Computed values

At the TASK level, interstitial H near the interface of Al2O3 on In0.5Ga0.5As(110) (0.1 Å into the In0.5Ga0.5As from interface 2, the lower (110) face of In0.5Ga0.5As against Al2O3, bonded to 1 As at charge +1, bonded to 1 Ga at charge -1) (remark: one site in one model; one charge is only metastable; its depth differs with its charge; the same calculation in HSE06 missed its lab check) shows an E_t − E_v (+1/0), In0.5Ga0.5As of 1.10 eV.